{"compound": "the reaction Ti(C6H6)2* → Ti(C6H6)* + C6H6* on Si-terminated C54-TiSi2(111) precovered with 7.7 CH3 per nm²", "system": "1.82 nm² cell", "method": "rev-vdW-DF2", "remark": "the surface itself rearranges", "transition-state Ti–C bond length for the bond being broken [Å]": 3.06, "absolute value of the transition-state imaginary frequency, frozen slab [cm^-1]": 23, "net adsorbate charge at the transition state from Bader analysis [e]": 0.66, "zero-point energy correction to the forward activation energy [eV]": 0.03}